Computed values

[HISS] C₆H₈N₁₀O₁₀ [P1̄], at 6 GPa: calculated bandgap energy = 3.61 eV
[DFT-r2SCAN] Fe2InS2 [I4/mmm]: volume = 17.2 Å³/atom